Ba6Pd2Zn, (11-20) slab, ~8 Å thick, indexed on the ordered crystal's axes | vdW-DF3-opt2 | average DOS within approximately ±0.2 eV of the Fermi level: 0.921 states/eV per atom
Ru2CoAg (P3m1, no. 156), (11-20) slab, 4.0 Å thick layer | PBEsol | average DOS within approximately ±0.2 eV of the Fermi level: 1.319 states/eV per atom | spin polarisation in the vicinity of the Fermi level: -19.36 % | largest local magnetic moment (spin contribution): 1.776 μB
MgNb2Rh3 (P4/mmm, no. 123), (110) slab, 8.2 Å thick layer | HSE06 | average DOS within approximately ±0.2 eV of the Fermi level: 0.550 states/eV per atom
NbRu3 (P63/mmc), (0001) surface, 4.3 Å film | r²SCAN | average DOS within approximately ±0.2 eV of the Fermi level: 1.226 states/eV per atom
Zr5Mo (P4/mmm, no. 123), (110) slab, 4.7 Å thick layer | v2-sregTM | average DOS within approximately ±0.2 eV of the Fermi level: 1.314 states/eV per atom
TiNbCN (I41md, no. 109), (110) slab, 4.6 Å thick layer | BEEF-vdW | average DOS within approximately ±0.2 eV of the Fermi level: 0.534 states/eV per atom
YbIn3, (111) slab, about 8 Å thick, with gallium in place of the outermost indium | MS-B86bl (remark: doubtful) | average DOS within approximately ±0.2 eV of the Fermi level: 0.569 states/eV per atom
Ba2AgO4 (I4/mmm, no. 139), (001) slab, 12.9 Å thick layer | PBEsol | average DOS within approximately ±0.2 eV of the Fermi level: 0.303 states/eV per atom
Ag9Cu (P4/m), (110) surface, 13.5 Å film | HSE06 | average DOS within approximately ±0.2 eV of the Fermi level: 0.245 states/eV per atom
V2MoPd, (110) slab, about 11 Å thick, with zinc in place of the outermost palladium | r²SCAN | average DOS within approximately ±0.2 eV of the Fermi level: 1.258 states/eV per atom
SrPd2Si2, (100) film, about 8 Å thick, with Cu for the outermost Pd | HISS+SOC | average DOS within approximately ±0.2 eV of the Fermi level: 0.433 states/eV per atom
WPd5Cu4 (P4/mmm, no. 123), (101) slab, 11.0 Å thick layer | SOGGA | average DOS within approximately ±0.2 eV of the Fermi level: 0.713 states/eV per atom
TiTa2NbC4 (I-4m2), (100) surface, 6.6 Å film | r²SCAN+SOC | average DOS within approximately ±0.2 eV of the Fermi level: 0.306 states/eV per atom
ZrCd (P4/nmm, no. 129), (001) slab, 8.9 Å thick layer | HISS | average DOS within approximately ±0.2 eV of the Fermi level: 1.232 states/eV per atom
Ti2TaGe (P4/mmm), (110) surface, 4.7 Å film | HSE12+SOC | average DOS within approximately ±0.2 eV of the Fermi level: 0.480 states/eV per atom
Sr2AuAl (R3m, no. 160) | r²SCAN | average DOS within approximately ±0.2 eV of the Fermi level: 0.818 states/eV per atom